First-principles data

aqueous [ZnF(H<sub>2</sub>O)<sub>5</sub>]⁺ ion, singlet octahedral complex by ωB97M-V/SMD//B3LYP-D4 with no outer waters -> Wiberg index W_Zn–F 0.17, Zn–OH2 Wiberg bond index 0.10